Within PET-OMat-S+D3(BJ) (machine-learned potential), a freestanding sheet of BiSbSeTe2 [R3m, #160] (layer count 2) is found to have a cleavage energy of 0.4 J/m².
A freestanding sheet of MoSeTe [P-3m1, #164] (1 layer thick) was studied in PET-OMAD-S+D3(BJ) (machine-learned potential), where its cleavage energy equals 0.9 J/m².
Within rev-vdW-DF2, a freestanding sheet of Cl2Fe [R-3m, #166] (layer count 4) is found to have a cleavage energy of 0.2 J/m².
A sheet of CdCl2-type CdBr2 [R-3m] (3 layers) was studied in LDA, where its cleavage energy equals 0.1 J/m².
Within LDA, a freestanding sheet of SSeSn [P3m1, #156] (layer count 2) is found to have a cleavage energy of 0.2 J/m².
A freestanding sheet of Bi2MnTe4 [R-3m, #166] (layer count 2) was studied in PET-OMat-S+D3(BJ) (machine-learned potential), where its cleavage energy equals 0.4 J/m².
A freestanding sheet of tetradymite-type Bi2SeTe2 [R-3m, #166] (layer count 2) was studied in MACE-MPA-0+D3(BJ) (machine-learned potential), where its cleavage energy equals 0.4 J/m².
A sheet of TaSSe [R3m] (4 layers) was studied in PBE+D3(BJ), where its cleavage energy equals 0.6 J/m².
Within PBE+D3(BJ), a sheet of SnCuO2 [P4mm] (2 layers) is found to have a cleavage energy of 0.4 J/m².
A freestanding sheet of Ga3In3Se2Te4 [Cm, #8] (1 layer thick) was studied in PBE+D3(BJ), where its cleavage energy equals 0.3 J/m².
Within PBEsol+D3(BJ)-ATM, a freestanding sheet of SSeW [R3m, #160] (layer count 2) is found to have a cleavage energy of 0.8 J/m².
A freestanding sheet of HfS2Se2Sn [P2/m, #10] (layer count 2) was studied in PBE+D3(BJ), where its cleavage energy equals 0.4 J/m².
A freestanding sheet of ordered GaTe0.5Se0.5 [R3m, #160] (layer count 2) was studied in PBEsol+D3, where its cleavage energy equals 0.4 J/m².
A sheet of InS [P63/mmc] (3 layers) was studied in PBE+D3(BJ), where its cleavage energy equals 0.3 J/m².
Within optB88-vdW, a sheet of 1T-PtSe2 [P-3m1] (1 layer) (remark: doubtful: it includes the strain energy of another functional's geometry) is found to have a cleavage energy of 0.4 J/m².
A freestanding sheet of 2H-S2Sn [P-3m1, #164] (1 layer thick) was studied in r2SCAN+D3(BJ), where its cleavage energy equals 0.3 J/m².
Within PBE+D3(BJ), a freestanding sheet of AsSbSeTe2 [R3m, #160] (layer count 2) is found to have a cleavage energy of 0.5 J/m².
Within LDA, a freestanding sheet of beta-InSe (1 layer thick) is found to have a cleavage energy of 0.2 J/m².
A freestanding sheet of S2Ti [P-3m1, #164] (layer count 5) was studied in PBE+D3(BJ), where its cleavage energy equals 0.6 J/m².
A freestanding sheet of BiS3Sb [P21/m, #11] (layer count 2) was studied in PET-OMAD-S+D3(BJ) (machine-learned potential), where its cleavage energy equals 0.6 J/m².
Within PET-OMAD-S+D3(BJ) (machine-learned potential), a freestanding sheet of SeTeW [P63mc, #186] (layer count 2) is found to have a cleavage energy of 1.1 J/m².
A freestanding sheet of Nb2Se6Ta [C2/m, #12] (layer count 2) was studied in PBE+D3(BJ), where its cleavage energy equals 0.6 J/m².
Within PBE+D3(BJ), a freestanding sheet of ordered HfSe1.5S1.5 [Pm, #6] (layer count 3) is found to have a cleavage energy of 0.4 J/m².
Within PBE+D3(BJ), a freestanding sheet of ordered SnSe0.75S1.25 [Cm, #8] (1 layer thick) is found to have a cleavage energy of 0.3 J/m².
Within PBE+D3(BJ), a sheet of Mo3ReS5Te3 [Cm] (1 layer) is found to have a cleavage energy of 0.6 J/m².
Within PBE+D3(BJ), a freestanding sheet of rhombohedral Sb2Se3 (layer count 2) is found to have a cleavage energy of 0.4 J/m².
A freestanding sheet of β-HfIN (layer count 2) was studied in PET-OMat-S+D3(BJ) (machine-learned potential), where its cleavage energy equals 0.4 J/m².
A sheet of GeSb2S2Te2 [R3m] (1 layer) was studied in rev-vdW-DF2, where its cleavage energy equals 0.3 J/m².
Within LDA, a freestanding sheet of OSn [Pmn21, #31] (layer count 4) is found to have a cleavage energy of 0.3 J/m².
A sheet of TiSn4S10 [C2/m] (2 layers) was studied in PBE+D3(BJ), where its cleavage energy equals 0.4 J/m².
Within r2SCAN+D3(BJ), a freestanding sheet of O4PSb [P21/m, #11] (layer count 2) is found to have a cleavage energy of 0.6 J/m².
Within PET-OMat-S+D3(BJ) (machine-learned potential), a freestanding sheet of ordered In0.75Ga0.25Te0.5Se0.5 [Cm, #8] (1 layer thick) is found to have a cleavage energy of 0.3 J/m².